Computed values

crystal, system, theory, remark, result
regular O atom near the interface of Al2O3 on cation-terminated In0.5Ga0.5As(001), "1.2 Å into the amorphous Al2O3 from interface 1, the upper cation-terminated (001) face of In0.5Ga0.5As against Al2O3, total charge +1, reaction: H in a bond of the channel → H on the interface's O", r²SCAN + transition-state theory with a kT/h prefactor, one path at one site in one model; the bonds that change differ from those named; not checked against measurements, "base-10 logarithm of the zero-point-corrected forward rate in s⁻¹ at 125 °C -1.0; base-10 logarithm of the zero-point-corrected forward rate in s⁻¹ at 400 °C 4.9; log10 kr (s⁻¹, ZPE-corrected, T = 125 °C) -4.4; log10 kr (s⁻¹, ZPE-corrected, T = 400 °C) 2.9"
a shorted capacitor of wurtzite ZnO (0001) between Mo(110) electrodes, "8 cation planes thick, bcc Mo strained to fit the film, single domain, planes counted from the interface that the polarization points away from", r²SCAN+rVV10, not checked against measurements; an interface reacted, mean cation Bader charge q_Bader in cation plane 1 0.95 e; mean cation Bader charge q_Bader in cation plane 2 1.26 e; mean cation Bader charge q_Bader in cation plane 3 1.26 e; mean cation Bader charge q_Bader in cation plane 4 1.26 e; mean cation Bader charge q_Bader in cation plane 5 1.26 e; mean cation Bader charge q_Bader in cation plane 6 1.26 e